C on O's site with added H near the interface of amorphous Al2O3 on β-Ga2O3(-201), 0.8 Å from interface 1 on the β-Ga2O3 side / hybrid DFT (HSE06) (remark: one site in one model; the passivant doesn't stay bonded at the defect) / net spin moment (charge state +3) 0.00 μB
dicobalt hexacarbonyl tert-butylacetylene adsorbed on bare GaAs(110), coverage 0.74 per nm², intact / r2SCAN+rVV10 / net Bader charge on the adsorbate -0.09 e / vacuum level shift on adsorption 0.00 eV
aqueous cleavage of the Si-Ge bond of SiH2-Ge on an edge of a ten-atom cage cut from silicon and capped with H, as on a (100) face, with Si elsewhere (a cluster model of SiGe) by F⁻, microsolvated by 3 extra waters, 1 mol/L etchant, associative route / r2SCAN-D4/SMD//B3LYP-D4 (remark: this method missed its lab check; ωB97M-V's barriers for Ge and SiGe are far above those from measured etch rates) / Gibbs energy barrier at 25 °C (largest rise from the reactants or any minimum reached first) 77.6 kJ/mol / log10 of the Eyring rate per bond in s⁻¹ (25 °C, 1 mol/L of etchant) -0.8
slab model of the monoclinic HfO2 (-111) surface (P21/c, free-standing, 6 cation layers), with 2 H2O taken up on each face, doped with 1 Al for Hf and 1 interstitial H per 44 Å² cell, dopants in the second cation layer / r2SCAN+rVV10 (remark: this method missed its lab check) / segregation energy from the film's middle (negative if favorable) -0.125 eV per Al
the reaction HCOOH* → COOH* + H* on Mo(321) precovered with 5.4 I per nm², 1.11 nm² cell / harmonic transition-state theory on rev-vdW-DF2 (remark: this method missed its lab check on clean surfaces' barriers; the layer rearranges into a higher form than its reference, and a lower one may exist; no saddle, as the path falls straight to the products) / log10 of the forward rate constant in s⁻¹ (200 °C) 11.3 / log10 of the forward rate constant in s⁻¹ (300 °C) 11.6 / log10 of the forward rate constant in s⁻¹ (400 °C) 11.8 / log10 of the backward rate constant in s⁻¹ (300 °C, per site at unit coverages) 5.8
amorphous indium gallium zinc oxide with an atomic ratio of In:Ga:Zn = 1:3:6, In atom (bonded to 5 O; 2.75 Å from the defect) at an O vacancy with one H 2.4 Å away (charge -1; as H on metal; the missing O was bonded to 2 In, 1 Ga and 1 Zn; the metals nearest to the vacant site are In at 1.7 Å, Ga at 1.9 Å, Zn at 2.3 Å, In at 2.6 Å and Zn at 3.4 Å) / HSE06 on r2SCAN geometries (remark: such values missed their lab check, which had only other elements; a learned potential made the glass; it may ionize in a larger cell; metals trap two of the electrons, and in HSE06 such forms are almost never as stable as charge +1) / quadrupole coupling C_Q of ¹¹⁵In 216 MHz
gaseous CrCp, name: (cyclopentadienyl)chromium / B2GP-PLYP-D3(BJ)//ωB97X-D3(BJ) (remark: this method's mean absolute error is over its lab check's limit) / adiabatic electron affinity 0.87 eV
ordered GeSe0.25S0.75 (P-1), vanadium incorporated on the Ge sublattice, ordered alloy, Wyckoff position 2i, CN = 3 (S), d_avg = 2.44 Å, Δμ = 0 relative to the pure elements / rev-vdW-DF2 with HSE06 band edges (remark: not checked against measurements) / formation energy with Fermi level in mid gap 0.05 eV / most stable charge with Fermi level in mid gap 0.00 e
Sr/Mo co-substituted Pca2₁ HfO2 (Sr on 6.25% of cation sites, Mo on 6.25% of cation sites), unstressed, one Hf28Sr2Mo2O64 special quasi-random structure, single-domain, long axis labelled 1, positive 3 along the polarization relative to the fluorite parent phase / DFT-PBEsol (remark: not checked against measurements) / elastic constant C44 80 GPa / elastic constant C55 75 GPa / elastic constant C66 111 GPa
copper dialuminide (I4/mcm), Mn incorporated on the Cu sublattice, structure: θ phase, supercell size: 96 sites / DFT (r2SCAN) / middle principal value of the elastic dipole tensor 1.9 eV / highest principal value of the elastic dipole tensor 2.3 eV
hydroxylated monoclinic ZrO2(-111), with 4.5 bridging OH per nm², C atom (in C12H10Co2O6; bonded to 3 C and Co) of reacted dicobalt hexacarbonyl tert-butylacetylene (rearranged), coverage 0.75 per nm² / r2SCAN on r2SCAN+rVV10 geometries (remark: other products may be lower) / Bader charge of C (ground state) -0.07 e / Bader charge of C (with the core hole, counting its charge) -1.18 e / adsorbate's gain of Bader electrons with the core hole (which overstates the charge transfer) 0.15
amorphous In-Ga-Zn oxide (In:Ga:Zn = 10:1:1), O atom (bonded to 2 In and 1 Zn at 1.90 to 2.14 Å), defect-free, quenched sample 5 / r2SCAN with semicore states (remark: such values missed their lab check; a learned potential made the glass) / quadrupole coupling C_Q of ¹⁷O -5.95 MHz